{"formula": "Ne + Pd system (two neutral atoms in free space)", "case": "lowest-energy electronic solution found, head-on encounter, energy as ECM", "xc": "scalar-relativistic PBE0", "remark": "not checked against measurements", "closest-approach distance at 1000 eV [Å]": 0.4845, "closest-approach distance at 3000 eV [Å]": 0.3177}
{"formula": "copper dialuminide", "sg": "I4/mcm, tetragonal", "case": "I at a vacancy trap on the Al sublattice, 4 Cu and 11 Al around the I atom, energy to form the vacancy counted, I2 gas as the I source, removed Al placed in a pure Al reservoir", "xc": "r²SCAN+rVV10 on rescaled r²SCAN geometries", "remark": "not checked against measurements", "solution energy E_sol excluding zero-point energy [eV]": 2.55, "impurity solution energy after r2SCAN zero-point correction [eV]": 2.56}
{"formula": "quartz (silicon dioxide)", "sg": "P3221, trigonal", "case": "Cr substitutional on Si (Cr_Si), most favourable atomic arrangement for each defect charge", "xc": "DD-r²SCAN", "remark": "the supercell may bias an open shell's anisotropy; not checked against measurements", "algebraically smallest eigenvalue of Pij, the elastic dipole tensor, in the 0 charge state (positive if the crystal expands) [eV]": 0.1, "intermediate eigenvalue of the elastic dipole tensor in charge state 0 (positive for lattice expansion) [eV]": 1.1, "largest principal value of the elastic dipole tensor in charge state 0 (positive for lattice expansion) [eV]": 2.7}
{"formula": "amorphous InGaZnO4 of low density (5.53 g/cm³)", "case": "In atom (bonded to 5 O; 2.70 Å from the defect) at an O vacancy (charge 0; the missing O was bonded to 3 In and 1 Ga; nearest metals In at 1.5 Å, Ga at 1.8 Å, In at 2.6 Å, In at 2.7 Å and Ga at 3.2 Å)", "xc": "HSE06 on r²SCAN geometries", "remark": "such values missed their lab check, which had only other elements; a learned potential made the glass; includes a lasting rearrangement of the glass", "QCC C_Q for In-115 [MHz]": -271}
{"formula": "HNMe2 adsorbed on a free sheet of graphene", "case": "coverage 0.77 × 10¹⁴ cm⁻², molecular state", "xc": "RPBE-D3//r²SCAN+rVV10", "E_slab+ads − E_slab − E_ads,free [eV]": -0.28}
{"formula": "diamond cubic Si", "sg": "Fd-3m", "case": "interstitial Ti, charge +2, spin 1, about C3v symmetry, nucleus: Ti with 10 Si at 2.48 to 2.81 Å, part of the defect and with the most spin", "xc": "DD-PBE0 on HSE06 geometries", "remark": "transition-metal guests' couplings missed their lab check; the orbital term is left out, and may be large", "⁴⁷Ti anisotropic hyperfine coupling b (A∥ = a + 2b) [MHz]": 2.12}
{"formula": "gas-phase reaction Ir(Me-amd)(chd) + NH3 → Ir(NH2)(chd) + HMe-amd", "case": "Me-amd: N,N'-dimethylacetamidinato, chd: 1,3-cyclohexadiene", "xc": "transition-state theory on PBE0-D3(BJ)", "remark": "not checked against measurements; the saddle lies below the separated products; the reactants first form a complex; the barrier from the reactants' complex may be much higher", "base-10 logarithm of the per-molecule reaction rate in s⁻¹ at 200 °C and p(co-reactant) = 100 Pa": -0.3, "base-10 logarithm of the per-molecule reaction rate in s⁻¹ at 300 °C and p(co-reactant) = 100 Pa": 1.3, "base-10 logarithm of the per-molecule reaction rate in s⁻¹ at 400 °C and p(co-reactant) = 100 Pa": 2.5}
{"formula": "Mo", "sg": "Im-3m", "case": "Al-F pair (Al on Mo's site and F off-centre on a vacant Mo site), 108-site supercell", "xc": "PBEsol on rescaled r²SCAN geometries", "remark": "not checked against measurements; may include binding to the vacancy beside F; may not be converged with the k-mesh; only an order of magnitude, with no vibrational entropy", "equilibrium log₁₀[c_pair/(c1 c2)] in dilute solution at 100 °C (c1 and c2 for unpaired atoms, all concentrations per host atom)": 4.6, "equilibrium log₁₀[c_pair/(c1 c2)] in dilute solution at 400 °C (c1 and c2 for unpaired atoms, all concentrations per host atom)": 2.9}